1. second intermediate in the aqueous cleavage of the Hf-O bond of Hf(OH)3-OY(OH)2(H2O) (a cluster model of doped or mixed HfO2) by H3PO4, 3 further explicit waters, etchant at 1 mol/L, a path on which the metal first binds the new group; at this point: with the bond whole and a new group other than water on the metal: ωB97M-V/SMD//B3LYP-D4 Hf-O WBO (bond to leaving group) 0.25, IAO-derived charge of the hafnium center 1.73 e, IAO charge on the leaving O -0.68 e
2. second intermediate in the aqueous cleavage of the Hf-O bond of Hf(OH)3-OZr(OH)3 (a cluster model of doped or mixed HfO2) by H3PO4, 3 further explicit waters, etchant at 1 mol/L, a path on which the metal first binds the new group; at this point: with the bond whole and a new group other than water on the metal: ωB97M-V/SMD//B3LYP-D4 Hf-O WBO (bond to leaving group) 0.24, IAO charge on the leaving O -0.69 e
3. intermediate minimum along the reaction coordinate for Hf–O scission by HF in the water-solvated HfO2 model cluster Hf(OH)3-OHf(OH)3, 2 further explicit waters, etchant at 1 mol/L, a path on which the metal first binds the new group; at this point: with the bond whole and a new group other than water on the metal: ωB97M-V/SMD//B3LYP-D4 Hf-O WBO (bond to leaving group) 0.49, IAO-derived charge of the hafnium center 1.77 e, IAO charge on the leaving O -0.82 e, Wiberg bond order (WBO) of the new hafnium–fluorine bond 0.65
4. intermediate in the aqueous cleavage of the Hf-O bond of Hf(OH)3-OTi(OH)3 (a cluster model of doped or mixed HfO2) by F⁻, 3 further explicit waters, etchant at 1 mol/L, a path on which the metal first binds the new group; at this point: with the bond whole and a new group other than water on the metal: ωB97M-V/SMD//B3LYP-D4 Hf-O WBO (bond to leaving group) 0.61, IAO-derived charge of the hafnium center 1.72 e, IAO charge on the leaving O -0.77 e, Wiberg bond order (WBO) of the new hafnium–fluorine bond 0.62
5. TS1 for Hf–O cleavage by H3PO4 in the HfO2 cluster model Hf(OH)3-OHf(OH)3 in aqueous solution, 2 further explicit waters, etchant at 1 mol/L, a path on which the metal first binds the new group; at this point: Hf-O forms: ωB97M-V/SMD//B3LYP-D4 Hf-O WBO (bond to leaving group) 0.86, IAO-derived charge of the hafnium center 1.77 e, IAO charge on the leaving O -0.85 e, bond order (Wiberg) of the nascent Hf–O bond 0.12